First-principles data

According to LDA, SnGe3S8 (space group C2) (remark: doubtful: it relaxed to a cell whose proportions differ from the given one's by over 8%) has a volume of 22.7 Å³/atom. At the MS2 level, Al<sub>2</sub>CoMo (space group #123) (remark: not the ground state; doubtful) shows a volume of 13.4 Å³/atom. At the r2SCAN level, KCsSe (space group #216) shows a volume of 44.8 Å³/atom. At the PBEsol level, RhOsFeGe (space group #216) shows a volume of 13.2 Å³/atom. At the r2SCAN level, GaTi<sub>4</sub>Ge (space group #123) shows a volume of 16.0 Å³/atom. According to PET-OMat-S (machine-learned potential), Lu<sub>2</sub>N (space group #166) has a volume of 19.0 Å³/atom. At the PET-MAD-S 1.6 (machine-learned potential) level, Al<sub>3</sub>Ru<sub>2</sub> (space group #139) ((110) plane strained biaxially by -1.5%) shows a volume of 13.3 Å³/atom. According to r2SCAN, Sn<sub>4</sub>Co<sub>2</sub>Mn (space group #166) has a volume of 16.8 Å³/atom. According to HSE06, Zn<sub>3</sub>PbO<sub>4</sub> (space group #115) has a volume of 13.9 Å³/atom. According to vdW-DF2, ScGa4AlSb6 (space group P3m1) has a volume of 33.8 Å³/atom. According to TPSS, FeSi (space group Pm-3m) (+2% biaxial strain in the (110) plane) has a volume of 10.5 Å³/atom. At the HISS level, NiAs-type scandium monotelluride (space group #194) (under uniaxial strain of -2% in the [1-100] direction) shows a volume of 25.2 Å³/atom.